| Compound | Space group | System | Functional | Smallest-magnitude principal value of the ¹³C hyperfine tensor [MHz] | Middle principal component of the carbon-13 HFC tensor (ordered by magnitude) [MHz] | ¹³C hyperfine principal value Azz (largest in magnitude) [MHz] | Core polarisation term of the ¹³C isotropic HFCC [MHz] |
|---|---|---|---|---|---|---|---|
| 3C-SiC | F-43m | C on Si's site next to N on C's site, 3C polytype, charge 0, spin 1/2, about C3v symmetry, nucleus: C with 3 C at 1.56 Å, part of the defect and with the most spin | HSE06 | 33.1 | 33.1 | 172 | -56.0 |
| diamond (carbon) | - | Zn_{C}, charge 0, spin 1, about C2v symmetry, nucleus: C with 3 C at 1.49 to 1.50 Å and 1 Zn at 1.84 Å, with the most spin, mean of 2 alike | HSE06 | 9.43 | 10.7 | 86.9 | -30.6 |